Calculations on a Ru_Co center (site 3 of 4) in Ir3Co4 (R3m, no. 160) (doped with 6.25% ruthenium) with PBEsol yield a lattice parameter along the a axis of 2.624 Å, a unit-cell parameter c of 43.48 Å, an average distance from the impurity site to the 12 nearest atoms of 2.594 Å and a per-atom volume change ΔV/V_0 of 0.638 %. Calculations on InGa4AlN6 (P3) with PBEsol yield a mean atomic volume of 11.8 Å³/atom.